Relaxed structures from a DFT study of Cd on Ga's site at the Ga core of the 90° Shockley partial in GaSb (F-43m)

They can include metastable forms and reference structures, such as a clean host or a free molecule. Learned potentials proposed many of the starting structures, and made any amorphous part.

The defect in the dipole's cell (CdGa287Sb288, charge +1), relaxed in r2SCAN:
576
Lattice="21.2393 -21.3152 0.0118 23.7565 21.3152 -0.032 0 0 17.3492" pbc="T T T"
Sb 22.122 -18.211 0.021
Ga 24.594 -17.307 0.023
Sb 24.484 -14.651 0.013
Sb 16.975 -14.647 0.014
Ga 19.484 -13.757 0.016
Ga 26.945 -13.708 0.007
Sb 11.883 -11.1 0.025
Sb 19.445 -11.096 0.009
Sb 26.916 -11.068 -0.001
Ga 21.953 -10.211 0.005
Sb 21.988 -7.551 0.001
Ga 16.984 -6.676 -0.002
Ga 24.493 -6.655 -0.003
Ga 31.919 -6.696 0.011
Ga 9.288 -6.606 0.027
Sb 9.152 -3.96 0.043
Sb 24.618 -3.995 -0.007
Sb 31.97 -4.047 0.01
Ga 4.147 -3.109 0.029
Ga 1.242 0.447 0.045
Ga 15.553 0.672 0.018
Sb 8.239 3.147 -0.003
Sb 22.85 3.102 -0.015
Sb 38.351 3.058 0.007
Ga 25.377 4.014 -0.011
Ga 40.849 4.011 -0.005
Sb 33.098 6.603 0.024
Sb 18.046 6.68 -0.011
Sb 25.494 6.667 -0.007
Ga 28.018 7.545 0
Ga 35.629 7.521 -0.003
Ga 20.542 7.555 -0.013
Sb 20.566 10.203 -0.004
Sb 28.057 10.205 -0.001
Ga 15.609 11.052 0.019
Ga 23.056 11.103 -0.01
Ga 30.573 11.088 0.016
Sb 23.022 13.759 -0.01
Sb 30.553 13.751 0.003
Ga 18.057 14.573 -0.018
Ga 25.516 14.652 -0.009
Sb 25.407 17.31 -0.013
Ga 20.404 18.179 -0.014
Sb 3.789 -0.449 0.118
Ga 8.699 0.502 0.115
Ga 33.074 3.911 0.068
Sb 15.585 13.685 0.063
Ga 34.47 -3.259 0.186
Sb 34.99 -0.682 0.694
Ga 11.969 0.764 1.794
Sb 37.627 -0.659 1.92
Sb 30.619 -11.074 2.143
Ga 13.198 -6.609 2.144
Sb 13.294 -3.955 2.107
Sb 31.107 -0.495 2.116
Sb 23.734 -0.448 2.14
Ga 18.833 0.444 2.149
Ga 26.284 0.465 2.084
Ga 42.519 0.467 2.144
Sb 26.634 3.109 2.144
Sb 11.768 3.345 2.106
Ga 7.014 4.08 2.147
Ga 9.396 7.619 2.102
Sb 18.39 -18.199 2.183
Ga 20.879 -17.298 2.188
Sb 20.752 -14.647 2.18
Sb 28.177 -14.602 2.163
Ga 15.659 -13.806 2.183
Ga 23.242 -13.757 2.178
Sb 15.652 -11.12 2.175
Sb 23.201 -11.102 2.17
Ga 33.123 -10.279 2.155
Ga 10.622 -10.166 2.197
Ga 18.176 -10.224 2.182
Ga 25.686 -10.199 2.171
Sb 33.115 -7.655 2.16
Sb 18.219 -7.551 2.183
Sb 10.637 -7.471 2.182
Sb 25.717 -7.548 2.164
Ga 20.744 -6.67 2.172
Ga 28.208 -6.664 2.157
Sb 5.428 -3.97 2.222
Sb 20.877 -4.005 2.174
Sb 28.307 -4.01 2.155
Ga 38.008 -3.273 2.167
Ga 15.856 -3.163 2.166
Ga 30.801 -3.152 2.181
Ga 23.401 -3.098 2.158
Ga 7.931 -3.038 2.228
Sb 16.29 -0.5 2.226
Sb 4.592 3.099 2.182
Sb 19.12 3.094 2.152
Ga 36.936 3.856 2.168
Ga 21.632 3.998 2.15
Ga 29.207 3.97 2.156
Ga 14.274 4.111 2.175
Sb 29.293 6.642 2.16
Sb 36.885 6.564 2.158
Sb 14.333 6.735 2.154
Sb 21.751 6.653 2.158
Ga 31.84 7.502 2.207
Ga 16.832 7.551 2.166
Ga 24.254 7.56 2.16
Sb 16.846 10.185 2.182
Sb 24.298 10.218 2.163
Sb 31.867 10.195 2.181
Ga 19.325 11.08 2.165
Ga 26.806 11.112 2.164
Sb 19.289 13.727 2.166
Sb 26.786 13.775 2.164
Ga 21.763 14.63 2.16
Ga 29.295 14.679 2.171
Sb 21.652 17.282 2.152
Ga 24.12 18.188 2.153
Sb 23.782 20.847 2.166
Ga 35.59 -6.813 2.272
Ga 5.109 0.459 2.264
Sb 34.288 3.01 2.29
Sb 35.564 -4.184 2.373
Sb 7.711 -0.356 2.423
Ga 33.552 0.446 2.607
Sb 12.622 -0.451 4.058
Sb 41.233 -0.47 4.249
Ga 38.659 0.448 4.203
Ga 29.875 0.451 4.236
Sb 16.972 -14.662 4.346
Sb 24.477 -14.657 4.348
Ga 19.482 -13.772 4.346
Ga 26.948 -13.755 4.348
Sb 19.45 -11.112 4.342
Sb 26.902 -11.112 4.337
Ga 21.956 -10.222 4.339
Ga 29.38 -10.237 4.32
Sb 21.995 -7.563 4.333
Sb 29.381 -7.608 4.324
Sb 14.428 -7.519 4.335
Ga 31.882 -6.844 4.328
Ga 24.494 -6.657 4.33
Sb 31.886 -4.229 4.324
Sb 24.617 -4.002 4.322
Ga 12.065 -3.094 4.265
Ga 19.644 -3.103 4.345
Ga 27.118 -3.101 4.318
Sb 27.387 -0.449 4.292
Ga 1.257 0.455 4.334
Ga 22.509 0.456 4.323
Sb 15.433 3.116 4.307
Sb 22.853 3.103 4.316
Sb 38.32 3.091 4.321
Ga 17.931 3.993 4.328
Ga 25.386 4.008 4.311
Ga 40.845 3.996 4.311
Ga 10.592 4.211 4.336
Sb 18.027 6.642 4.334
Sb 25.508 6.67 4.321
Sb 10.624 6.814 4.282
Ga 20.52 7.534 4.326
Ga 35.629 7.5 4.339
Ga 13.121 7.603 4.33
Ga 28.034 7.559 4.323
Sb 13.119 10.225 4.332
Sb 20.556 10.183 4.329
Sb 28.084 10.231 4.327
Ga 23.043 11.091 4.332
Ga 30.609 11.136 4.338
Sb 23.01 13.746 4.33
Sb 30.616 13.823 4.333
Ga 18.056 14.595 4.344
Ga 25.501 14.637 4.329
Sb 25.372 17.292 4.331
Ga 20.412 18.195 4.316
Sb 22.127 -18.209 4.356
Ga 24.599 -17.306 4.362
Sb 11.882 -11.117 4.358
Ga 14.404 -10.2 4.35
Ga 16.965 -6.638 4.353
Ga 9.385 -6.523 4.361
Sb 39.22 -4.074 4.361
Sb 17.087 -3.96 4.378
Sb 9.387 -3.813 4.362
Ga 4.095 -3.122 4.37
Sb 3.768 -0.459 4.361
Sb 19.943 -0.447 4.377
Ga 15.106 0.476 4.386
Sb 30.434 3.065 4.352
Sb 8.171 3.235 4.354
Sb 33.091 6.589 4.407
Ga 15.618 11.035 4.361
Sb 15.605 13.66 4.402
Ga 34.295 -3.286 4.537
Ga 33.057 3.896 4.466
Ga 8.773 0.67 4.725
Sb 33.808 -0.693 5.062
Ga 11.021 0.668 5.811
Sb 31.157 -0.667 6.254
Sb 37.674 -0.506 6.436
Ga 42.5 0.449 6.424
Sb 11.798 3.162 6.401
Sb 18.361 -18.215 6.516
Ga 20.857 -17.317 6.522
Sb 20.74 -14.662 6.518
Sb 28.174 -14.604 6.532
Ga 15.71 -13.766 6.52
Ga 23.232 -13.772 6.518
Sb 15.684 -11.1 6.509
Sb 23.191 -11.117 6.509
Sb 30.618 -11.068 6.496
Ga 10.625 -10.18 6.528
Ga 18.201 -10.215 6.509
Ga 25.676 -10.215 6.502
Ga 33.114 -10.248 6.515
Sb 18.242 -7.552 6.501
Sb 25.701 -7.568 6.499
Sb 33.111 -7.622 6.523
Sb 10.632 -7.484 6.531
Ga 20.762 -6.667 6.499
Ga 28.19 -6.698 6.493
Ga 13.172 -6.584 6.507
Sb 28.261 -4.058 6.492
Sb 5.424 -4.009 6.52
Sb 20.9 -4.007 6.494
Sb 13.216 -3.888 6.525
Ga 30.75 -3.267 6.472
Ga 37.965 -3.171 6.508
Ga 7.922 -3.062 6.522
Ga 23.419 -3.1 6.492
Ga 15.809 -3.03 6.546
Sb 23.735 -0.449 6.483
Ga 26.248 0.483 6.473
Sb 4.577 3.111 6.527
Sb 19.121 3.086 6.496
Sb 26.61 3.124 6.491
Ga 14.278 4.03 6.484
Ga 21.633 3.99 6.486
Ga 29.164 4.007 6.489
Ga 37.042 3.983 6.529
Ga 7.013 4.075 6.55
Sb 21.752 6.649 6.493
Sb 36.952 6.649 6.505
Sb 14.322 6.671 6.483
Sb 29.277 6.669 6.502
Ga 16.812 7.531 6.506
Ga 24.257 7.548 6.491
Ga 31.816 7.542 6.542
Ga 9.398 7.621 6.473
Sb 16.84 10.17 6.527
Sb 24.298 10.206 6.496
Sb 31.858 10.221 6.518
Ga 19.325 11.059 6.499
Ga 26.805 11.094 6.497
Sb 19.299 13.703 6.498
Sb 26.775 13.755 6.496
Ga 21.763 14.641 6.497
Ga 29.282 14.647 6.498
Sb 21.653 17.298 6.494
Ga 24.123 18.201 6.499
Sb 23.809 20.863 6.472
Ga 35.597 -6.8 6.576
Sb 35.569 -4.171 6.645
Sb 7.324 -0.444 6.638
Ga 4.846 0.449 6.578
Ga 18.661 0.447 6.553
Sb 34.521 3.059 6.635
Sb 16.055 -0.362 6.707
Ga 35.245 0.489 6.944
Sb 11.039 -0.423 8.275
Ga 30.14 0.456 8.532
Ga 11.707 -3.022 8.574
Sb 20.013 -0.467 8.638
Sb 41.397 -0.47 8.635
Sb 27.553 -0.449 8.573
Ga 38.912 0.432 8.558
Ga 22.525 0.459 8.634
Sb 30.47 3.096 8.629
Ga 10.665 4.105 8.586
Sb 10.634 6.731 8.616
Ga 13.118 7.57 8.647
Sb 22.112 -18.214 8.697
Ga 24.58 -17.309 8.7
Sb 16.98 -14.659 8.69
Sb 24.48 -14.653 8.689
Ga 19.487 -13.766 8.689
Ga 26.94 -13.71 8.684
Sb 11.883 -11.105 8.701
Sb 19.453 -11.106 8.68
Sb 26.914 -11.069 8.676
Ga 14.409 -10.212 8.674
Ga 21.958 -10.216 8.677
Ga 29.396 -10.177 8.658
Sb 21.997 -7.556 8.67
Sb 14.45 -7.534 8.65
Sb 29.422 -7.539 8.667
Ga 16.988 -6.663 8.666
Ga 24.499 -6.655 8.668
Ga 31.92 -6.696 8.684
Ga 9.307 -6.631 8.703
Sb 39.206 -4.102 8.654
Sb 9.208 -3.965 8.711
Sb 17.117 -3.999 8.654
Sb 24.63 -3.994 8.66
Sb 31.971 -4.046 8.684
Ga 4.152 -3.109 8.706
Ga 19.666 -3.116 8.659
Ga 27.134 -3.089 8.658
Ga 1.23 0.444 8.722
Sb 8.255 3.109 8.676
Sb 22.854 3.105 8.657
Sb 38.351 3.056 8.683
Sb 15.513 3.233 8.667
Ga 33.074 3.911 8.742
Ga 25.379 4.016 8.66
Ga 40.851 4.001 8.67
Ga 17.99 4.06 8.661
Sb 33.097 6.603 8.699
Sb 18.064 6.691 8.671
Sb 25.497 6.671 8.666
Ga 28.022 7.55 8.674
Ga 35.63 7.516 8.672
Ga 20.55 7.568 8.664
Sb 13.12 10.193 8.654
Sb 20.574 10.213 8.671
Sb 28.063 10.212 8.673
Ga 15.606 11.051 8.695
Ga 23.062 11.109 8.665
Ga 30.582 11.095 8.691
Sb 15.583 13.685 8.738
Sb 23.024 13.763 8.665
Sb 30.556 13.764 8.678
Ga 18.055 14.574 8.657
Ga 25.517 14.654 8.667
Sb 25.411 17.31 8.663
Ga 20.4 18.18 8.662
Sb 3.772 -0.454 8.796
Ga 8.568 0.428 8.789
Ga 34.471 -3.259 8.86
Ga 14.922 0.675 8.986
Sb 34.99 -0.681 9.369
Ga 12.649 0.669 10.045
Sb 37.628 -0.659 10.595
Sb 13.235 -3.867 10.672
Ga 26.296 0.468 10.747
Sb 11.868 3.168 10.712
Sb 28.178 -14.614 10.832
Sb 15.66 -11.133 10.844
Sb 23.201 -11.103 10.846
Sb 30.615 -11.071 10.813
Ga 33.119 -10.275 10.828
Ga 18.183 -10.233 10.847
Ga 25.685 -10.196 10.845
Sb 33.113 -7.652 10.835
Sb 18.23 -7.563 10.84
Sb 25.716 -7.545 10.839
Ga 20.753 -6.675 10.837
Ga 28.206 -6.656 10.834
Ga 13.181 -6.563 10.778
Sb 20.899 -4.011 10.825
Sb 28.306 -4.003 10.832
Ga 38.006 -3.273 10.843
Ga 15.865 -3.066 10.797
Ga 23.416 -3.097 10.822
Sb 31.102 -0.494 10.788
Sb 16.425 -0.447 10.846
Sb 23.755 -0.447 10.788
Ga 18.912 0.447 10.836
Ga 42.525 0.465 10.827
Sb 19.153 3.101 10.825
Sb 26.637 3.113 10.816
Ga 36.935 3.854 10.844
Ga 21.649 4.006 10.829
Ga 29.208 3.973 10.829
Ga 7.012 4.062 10.803
Ga 14.276 4.161 10.79
Sb 29.296 6.646 10.834
Sb 36.884 6.562 10.834
Sb 21.764 6.659 10.831
Sb 14.349 6.767 10.834
Ga 9.393 7.624 10.763
Ga 16.844 7.569 10.838
Ga 24.262 7.566 10.835
Sb 24.305 10.224 10.837
Ga 19.331 11.091 10.839
Ga 26.811 11.117 10.84
Sb 19.292 13.735 10.841
Sb 26.79 13.778 10.839
Ga 21.766 14.636 10.835
Sb 21.652 17.287 10.826
Ga 24.119 18.191 10.827
Sb 18.389 -18.203 10.862
Ga 20.876 -17.301 10.867
Sb 20.752 -14.649 10.857
Ga 15.661 -13.816 10.855
Ga 23.24 -13.758 10.854
Ga 10.627 -10.167 10.874
Sb 10.639 -7.469 10.866
Ga 35.588 -6.812 10.947
Sb 5.459 -3.97 10.884
Ga 30.802 -3.151 10.856
Ga 7.973 -3.033 10.938
Sb 4.584 3.097 10.854
Ga 31.842 7.506 10.881
Sb 16.854 10.198 10.857
Sb 31.87 10.2 10.858
Ga 29.3 14.68 10.852
Sb 23.791 20.85 10.855
Sb 35.562 -4.183 11.049
Ga 5.078 0.455 10.95
Sb 34.287 3.009 10.965
Sb 7.666 -0.367 11.126
Ga 33.548 0.445 11.281
Sb 12.67 -0.378 12.574
Ga 12.118 -3.002 12.906
Sb 41.232 -0.469 12.927
Ga 38.658 0.449 12.878
Ga 29.872 0.452 12.911
Sb 15.449 3.109 12.921
Ga 10.634 4.168 12.872
Sb 10.635 6.784 12.913
Sb 22.128 -18.209 13.035
Ga 24.599 -17.305 13.035
Sb 16.971 -14.662 13.023
Sb 24.477 -14.657 13.024
Ga 19.481 -13.77 13.022
Ga 26.948 -13.755 13.012
Sb 11.883 -11.112 13.036
Sb 19.449 -11.11 13.016
Sb 26.902 -11.111 13.009
Ga 14.403 -10.188 12.997
Ga 21.955 -10.221 13.013
Ga 29.378 -10.234 12.99
Sb 21.993 -7.561 13.007
Sb 29.378 -7.605 12.999
Sb 14.428 -7.504 12.967
Ga 31.88 -6.843 13.004
Ga 16.975 -6.653 13.001
Ga 24.492 -6.655 13.005
Ga 9.399 -6.501 13.048
Sb 31.884 -4.228 13.001
Sb 39.22 -4.073 13.036
Sb 17.114 -3.985 12.973
Sb 24.616 -3.999 12.996
Ga 4.105 -3.121 13.033
Ga 19.668 -3.114 12.988
Ga 27.117 -3.097 12.996
Sb 20.066 -0.467 13.012
Sb 27.382 -0.445 12.968
Ga 15.159 0.45 12.961
Ga 1.27 0.457 13.028
Ga 22.592 0.458 12.995
Sb 22.872 3.109 12.993
Sb 30.433 3.066 13.027
Sb 38.319 3.091 12.997
Sb 8.19 3.237 13.006
Ga 17.933 3.995 12.982
Ga 25.398 4.015 12.99
Ga 40.844 3.996 12.989
Sb 18.037 6.645 13.002
Sb 25.516 6.676 12.996
Ga 20.527 7.538 12.997
Ga 35.629 7.504 13.014
Ga 13.116 7.618 12.992
Ga 28.041 7.566 12.999
Sb 13.116 10.236 13.008
Sb 20.561 10.188 13.001
Sb 28.09 10.237 13.003
Ga 15.618 11.039 13.032
Ga 23.047 11.095 13.005
Ga 30.615 11.146 13.017
Sb 23.013 13.749 13.004
Sb 30.628 13.834 13.012
Ga 18.056 14.597 13.019
Ga 25.505 14.64 13.004
Sb 25.379 17.295 12.995
Ga 20.413 18.196 12.992
Sb 9.43 -3.791 13.063
Sb 3.787 -0.457 13.07
Ga 33.057 3.897 13.141
Sb 33.091 6.592 13.082
Sb 15.605 13.663 13.077
Ga 34.293 -3.286 13.214
Ga 8.787 0.673 13.388
Sb 33.803 -0.693 13.737
Ga 11.091 0.771 14.356
Sb 31.152 -0.667 14.93
Sb 11.792 3.243 15.022
Ga 13.201 -6.566 15.144
Sb 13.297 -3.9 15.102
Ga 30.746 -3.267 15.149
Sb 37.67 -0.506 15.11
Ga 42.498 0.451 15.102
Ga 14.273 4.05 15.056
Sb 14.329 6.687 15.143
Ga 9.409 7.608 15.107
Sb 18.363 -18.211 15.194
Ga 20.859 -17.313 15.2
Sb 20.739 -14.657 15.196
Sb 28.178 -14.593 15.197
Ga 15.706 -13.753 15.19
Ga 23.232 -13.769 15.193
Sb 15.676 -11.084 15.172
Sb 23.189 -11.113 15.186
Sb 30.623 -11.077 15.157
Ga 10.628 -10.158 15.205
Ga 18.197 -10.211 15.181
Ga 25.675 -10.215 15.176
Ga 33.115 -10.245 15.191
Sb 25.697 -7.566 15.175
Sb 33.11 -7.62 15.2
Sb 10.649 -7.461 15.214
Sb 18.235 -7.549 15.171
Ga 20.757 -6.669 15.174
Ga 28.188 -6.7 15.17
Sb 28.255 -4.058 15.171
Sb 5.412 -4.002 15.183
Sb 20.893 -4.01 15.164
Ga 37.965 -3.17 15.184
Ga 7.911 -3.08 15.214
Ga 15.864 -3.149 15.159
Ga 23.415 -3.101 15.168
Sb 16.275 -0.485 15.154
Sb 23.754 -0.452 15.178
Ga 18.832 0.446 15.171
Ga 26.262 0.484 15.162
Sb 4.593 3.115 15.197
Sb 19.129 3.095 15.156
Sb 26.616 3.126 15.17
Ga 21.644 3.998 15.161
Ga 29.169 4.01 15.166
Ga 37.041 3.985 15.203
Ga 7.025 4.092 15.193
Sb 21.757 6.653 15.166
Sb 29.281 6.672 15.178
Sb 36.951 6.652 15.18
Ga 16.819 7.541 15.166
Ga 31.82 7.547 15.217
Ga 24.262 7.552 15.166
Sb 16.844 10.177 15.199
Sb 24.3 10.209 15.17
Sb 31.864 10.227 15.195
Ga 19.328 11.062 15.171
Ga 26.807 11.097 15.172
Sb 19.301 13.705 15.172
Sb 26.779 13.758 15.17
Ga 21.766 14.642 15.171
Ga 29.286 14.652 15.175
Sb 21.658 17.299 15.166
Ga 24.129 18.202 15.168
Sb 23.807 20.864 15.152
Ga 35.597 -6.8 15.251
Sb 35.569 -4.171 15.32
Sb 7.41 -0.439 15.348
Ga 4.913 0.46 15.274
Sb 34.52 3.06 15.31
Ga 35.242 0.49 15.618
Sb 11.238 -0.304 16.892
Ga 38.907 0.433 17.23
Ga 30.14 0.454 17.213
Ga 10.636 4.15 17.214
Ga 14.408 -10.201 17.346
Ga 29.403 -10.191 17.327
Sb 14.443 -7.526 17.32
Sb 29.425 -7.55 17.339
Sb 39.209 -4.103 17.328
Sb 17.122 -4.012 17.338
Ga 19.666 -3.13 17.339
Ga 27.125 -3.091 17.337
Cd 11.778 -3.036 17.289
Sb 20.017 -0.479 17.336
Sb 27.554 -0.452 17.262
Sb 41.39 -0.472 17.306
Ga 22.531 0.457 17.328
Sb 30.472 3.095 17.306
Sb 15.435 3.266 17.307
Ga 17.977 4.042 17.326
Sb 10.63 6.765 17.28
Ga 13.122 7.568 17.313
Sb 13.125 10.192 17.329
